Calculated properties

The band of the antisymmetric C-H stretch of CH3 bonded to Si (2 modes per cell) at the reacting site after the step SiH3CH3(g) → SiH2CH3* + H* (at neighbouring atoms of two dimers in one row (bare Si and bare Ge)) on bare Si(001)-2×1 (2.4 nm² cell) was studied in DFT (PBEsol) (remark: the product may have lower forms), where its mean length of the stretching bonds equals 1.104 Å.
Within r²SCAN+rVV10, the band of the Si-Cl stretch of Cl bonded to Si (mixed with the skeletal bend at SiH bonded to Cl and two O; one mode per cell) at the reacting site after the step O-SiHCl2* + H2O → O-SiHCl(OH)* + HCl (earlier: SiHCl3 binds at O-H and loses Cl as HCl) on OH-terminated amorphous SiO2 (4.1 OH nm⁻²) (1.5 nm² cell) (remark: one small patch, and a learned potential made the glass; the product may have lower forms) is found to have a mean length of the stretching bonds of 2.068 Å and a Cartesian force constant between the bond's two atoms (along the bond) of 12.6 eV/Å².